Calculated properties

At the HSE06 level, Bi substituting for Si (Bi_{Si}) in sinoite (disilicon dinitride oxide) (net magnetization 0 μB (q = +1), 1 μB (q = 0)) (remark: such barriers missed their lab check, and real ones can be far lower) shows a classical hole-capture energy barrier from the crossing of the configuration-coordinate curves, initial charge 0 of 0.16 eV and a non-radiative hole-capture barrier by Marcus theory, starting from charge state 0 of 0.11 eV. At the HSE06-D3(BJ)//r2SCAN+rVV10 level, the reaction WF6 → WF5* + F* (dissociative adsorption) on bare Cu2O(111) (in-plane supercell area of 1.24 nm²) shows a theoretical gap between the highest occupied and lowest unoccupied levels of the unreacted thin slab (surface states included) of 2.05 eV, a slab HOMO energy vs. vacuum before reaction of -5.84 eV and an E_LUMO − E_vac of the slab before reaction of -3.79 eV. At the RPBE//r2SCAN+rVV10 level, the etch step (*O)3Si(OH) + HF(g) + NH3(g) → (*O)2SiF(OH) + *OH + NH3(g) (HF breaking the Si-O back bond, with NH3 as the proton's relay) on α-cristobalite SiO2(101) with 4.9 single silanols per nm² (1.63 nm² cell) (remark: not checked against measurements; the product is barely a minimum) shows a final-state energy before desorption, relative to the separated reactants of 0.39 eV. At the transition-state theory on r2SCAN+rVV10 level, the reaction Ga-O + H2 → Ga-H + H-O of one molecule with one Ga-O bond in amorphous-phase Ga₂O₃ (for one 1.79 Å Ga–O bond chosen for its low-energy transition state, attacked Ga coordinated by 4 O, leaving O by 2 Ga, Ga–O–Ga angle 103°) (remark: not checked against measurements; a learned potential made the glass; other bonds change too; the search is unsure in glasses with a metal; reducing the cations instead may be far more favourable; no tunnelling or back reaction) shows a base-10 logarithm of the unimolecular rate constant in s⁻¹ for reaction of the pre-reactive complex at 400 °C of 8.5 and a base-10 logarithm of the unimolecular rate constant in s⁻¹ for reaction of the pre-reactive complex at 900 °C of 9.3. At the TASK on r2SCAN geometries level, crystalline GaAlAs₂ (P-4m2) with 6.8×10²⁰ cm⁻³ of C impurities at 6.25% Al-site occupancy (neutral dopants arranged periodically in an ordered alloy, fixed undoped r2SCAN cell, without spin-orbit interaction) (remark: not checked against measurements) shows a theoretical VBM-referenced mean energy of the in-gap impurity band (IB) for majority spin of 1.32 eV, a theoretical low-energy edge of the spin-majority impurity band (IB) in the forbidden gap, measured from the VB top of 1.07 eV, a theoretical majority-spin in-gap impurity band maximum above the valence band edge of 1.42 eV, a fractional occupancy f of the majority-spin impurity band within the gap of 98 %, a percentage carbon character of the dopant-induced in-gap band in the majority spin channel of 22 % and a combined contribution of the sites adjacent to the C dopant to the spin-majority defect band in the gap of 40 %. According to optB88-vdW//rev-vdW-DF2, H₂_ads → 2 H_ads on Mo(321) (N(CH₃)₂ precoverage = 3.6 nm⁻²) (in-plane cell area 1.11 nm²) (remark: the same calculation in rev-vdW-DF2 missed its lab check on clean surfaces' barriers; an adsorbed state may be short-lived; it may split as it lands) has an activation barrier relative to the adsorbed reactant of 0.05 eV. According to r2SCAN with HSE06 band edges + a hydrogenic model with r2SCAN's band mass, interstitial Na in zinc-blende ZnS (F-43m) (in the growth that favours it most, with chemical potentials relative to the elements of -1.02 eV for Na) (remark: a lower state may be missing; not checked against measurements) has an E_form at the VBM (q = 0) of 2.98 eV. At the PBEsol with a finer k-mesh on r2SCAN+rVV10 geometries level, an MFM capacitor at V = 0 (film: Pca21 Hf₀.₅Zr₀.₅O₂ (001), both electrodes: Mo (110)) (8 cation planes thick, ordered alloy, bcc Mo strained to fit the film, abrupt single-domain model, polarization counted from cubic fluorite, with Ta in place of the metal of the electrode's first plane at its top interface, at the bottom electrode) (remark: the same calculation in r2SCAN+rVV10 missed its lab check; includes any change in the interface's bonding) shows a change in electron Schottky barrier height on polarization reversal (P away from minus toward the electrode) of 0.04 eV. According to PBEsol, the band of the C-C stretch of CH bonded to two C and Ru (mixed with the bend of CH bonded to two C and Ru; the 2nd highest in wavenumber of 3 such; one mode per cell) at the reacting site after the step Si-H* + Ru(EtCp)(dmpd) → Si-Ru(EtCp)* + Hdmpd (dmpd = 2,4-dimethylpentadienyl) on Si(100)-(2×1), with one H on each dimer atom (1.2 nm² cell) (remark: the product may have lower forms) has an ω_harm of 1387 cm⁻¹. According to r2SCAN ΔSCF on r2SCAN+rVV10 geometries, a surface O atom (bonded to 5 La; 3.2 Å below the adsorbate-free surface's top heavy atom) beside the adsorbed product of the step O-H* + O-Hf(C5H5)(NMe2)2* → (O)2Hf(C5H5)(NMe2)* + HNMe2 (earlier: HfCp(NMe2)3 binds at O-H and loses NMe2 as HNMe2) on hydroxylated hexagonal La₂O₃(0001) surface at a coverage of 10.0 OH nm⁻² (surface coverage 0.83 nm⁻²) (remark: its lab check passed, but had no case like this; one of several forms of this termination; the surface is metastable, as it has a lower form; the substrate's O line converged slowly; the product may have lower forms) has an initial-state contribution to the O 1s core-level shift relative to the substrate peak of -0.21 eV. According to r2SCAN, an In atom (bonded to 6 O at 2.08 to 2.30 Å) in amorphous In-Ga-Zn oxide (In:Ga:Zn = 2:1:3) (defect-free, quenched sample 6) (remark: such values missed their lab check, which had only other elements; a learned potential made the glass) has a ¹¹⁵In quadrupolar coupling constant C_Q of -247 MHz and an EFG asymmetry parameter η of 0.45. According to HSE06, the C-Ti pair (C_{Si}–Ti_{Si}) in β-silicon nitride (charge +1, spin 1/2, about C1 symmetry, nucleus: Ti with 4 N at 1.85 to 1.97 Å, part of the defect, 3.33 Å from the atom with the most spin) (remark: transition-metal guests' couplings missed their lab check) has a ⁴⁷Ti Fermi contact term a_iso of 0.66 MHz and a dipolar hyperfine constant T for ⁴⁷Ti (A∥ = a_iso + 2T) of 0.09 MHz. According to binary-encounter-Bethe (BEB) theory on G0W0 levels//ωB97X-D3(BJ), gaseous SnF3(OH) (name: trifluoro(hydroxo)tin) (remark: this method missed its lab check) has a maximum of the total ionization cross section σ_ion(E) for electron collisions of 8.27 Å². At the HSE06 level, a missing O atom near the interface of SiO₂ on a relaxed Si₀.₅Ge₀.₅(001) substrate (d = 0.0 Å from interface 1 into a-SiO₂, local coordination 2 × Si) (remark: one site in one model; one charge is only metastable; this method missed its lab check; includes rebonding) shows a position of the vertical -1 → 0 level above the top of the valence band of Si₀.₅Ge₀.₅ of 0.25 eV, a reorganization energy in the final charge state, q = -1 → 0 of 3.13 eV and a configuration coordinate displacement ΔQ for the 0/-1 transition of 9.9 amu^½ Å. At the LAK on r2SCAN geometries level, an In atom (bonded to 5 O; 3.39 Å from the defect) at an O vacancy with one H 3.0 Å away (charge +1; as H on metal; the missing O was bonded to 2 In and 2 Ga; the metals nearest to the vacant site are In at 2.2 Å, Ga at 2.4 Å, Ga at 2.4 Å, In at 2.8 Å and Ga at 3.4 Å) in amorphous oxide of In and Ga in the atomic ratio 1:1 (remark: such values missed their lab check, which had only other elements; a learned potential made the glass) shows a ¹¹⁵In quadrupolar coupling constant C_Q of -170 MHz. According to rev-vdW-DF2, the band of the torsion of CH3 bonded to N (one mode per cell) at the reacting site after the step SiMe3(NMe2) → SiMe3* + NMe2* on clean (111) surface of aluminum (in-plane cell area of 1.1 nm²) (remark: such values missed their lab check in r2SCAN+rVV10; the product may have lower forms) has an ω_harm of 290 cm⁻¹.